Simulation summary

CdHg2STe2 (space group C2), neutral Te vacancy, 24-atom cell, from the pure elements
functional: r2SCAN
formation energy: 1.37 eV

Ta<sub>6</sub>GaSb (space group Pm-3, cubic), neutral Sb<sub>Ta</sub> center, pure-element reservoirs, 32-atom supercell
functional: r²SCAN+SOC
remark: doubtful: it includes the strain energy of another functional's geometry
formation energy: 0.90 eV

CdZn<sub>3</sub>Se<sub>4</sub> (space group Pmm2, orthorhombic), neutral Zn<sub>Cd</sub> center, pure-element reservoirs, 32-atom supercell
functional: PBEsol
formation energy: -0.21 eV

CaYPd6 (space group P4/mmm), neutral Y-on-Pd antisite (next to 4 Ca and 8 Pd), 32-atom cell, from the pure elements
functional: PBEsol
formation energy: -1.10 eV

BaIr<sub>2</sub>PdGa<sub>4</sub> (space group R-3m, rhombohedral), neutral V<sub>Pd</sub> center, pure-element reservoirs, 32-atom supercell
functional: WC
remark: doubtful: it includes the strain energy of another functional's geometry
formation energy: 1.01 eV

Sc<sub>5</sub>Se<sub>4</sub> (space group I4/m, tetragonal), neutral V<sub>Sc</sub> center (5-fold site), 27-atom simulation cell, Sc-rich chemical potentials
functional: HSE06
remark: doubtful: it includes the strain energy of another functional's geometry
formation energy: 0.51 eV

YbBi<sub>2</sub>O<sub>4</sub>I (space group P4/mmm, tetragonal), neutral V<sub>O</sub> center, pure-element reservoirs, 32-atom supercell
functional: r2SCAN
remark: doubtful
formation energy: 2.20 eV

Hf3Zr3TaN8 (space group R-3m), neutral Hf vacancy, 30-atom cell, from the pure elements
functional: vdW-DF3-opt1
remark: doubtful: it includes the strain energy of another functional's geometry
formation energy: 4.59 eV

Ta<sub>5</sub>W<sub>4</sub>Pd (space group P4/mmm, tetragonal), neutral V<sub>W</sub> center (8-fold site), pure-element reservoirs, 40-atom supercell
functional: PBEsol
formation energy: 3.34 eV

Ta<sub>3</sub>Nb<sub>2</sub>Au (space group P4/mmm, tetragonal), neutral Nb<sub>Ta</sub> center (next to 4 Au, 4 Nb and 6 Ta), pure-element reservoirs, 24-atom supercell
functional: MACE-MPA-0 (machine-learned potential)
formation energy: -0.12 eV

ZrPd14In (space group P4/mmm), neutral Pd vacancy (site 1 of 5), 32-atom cell, from the pure elements
functional: HSE06
remark: doubtful: it includes the strain energy of another functional's geometry
formation energy: 1.70 eV

hcp Ba (space group P6<sub>3</sub>/mmc, hexagonal), neutral V<sub>Ba</sub> center, pure-element reservoirs, 36-atom supercell
functional: r2SCAN
formation energy: 1.14 eV

Mn<sub>3</sub>Al<sub>4</sub> (space group I4/mmm, tetragonal), neutral V<sub>Mn</sub> center (8-fold site), 35-atom simulation cell, Al-rich chemical potentials
functional: PBEsol
formation energy: 0.38 eV

BeCd2HgTe4 (space group Pmm2), neutral Hg-on-Te antisite (next to 2 Cd and 2 Hg), 32-atom cell, from the pure elements
functional: PET-OMat-S (machine-learned potential)
formation energy: 1.42 eV

Ga<sub>4</sub>B<sub>2</sub>As<sub>5</sub>Sb (space group P3m1, trigonal), neutral V<sub>As</sub> center (site 1 of 5), pure-element reservoirs, 36-atom supercell
functional: r²SCAN+rVV10
remark: doubtful: it includes the strain energy of another functional's geometry
formation energy: 3.93 eV

BaPbI, neutral V<sub>I</sub> center in a sheet, pure-element reservoirs, 24-atom supercell
functional: PBEsol
remark: doubtful
formation energy: 2.85 eV